Simulation summary

PBEsol run on MoAl4 (space group Cm) finished: density = 4.28 g/cm³, E_compound − E_competing phases = 26 meV/atom, total DOS at the Fermi energy = 0.41 per eV per atom [measured: density = 4.287 g/cm³ (X-ray)]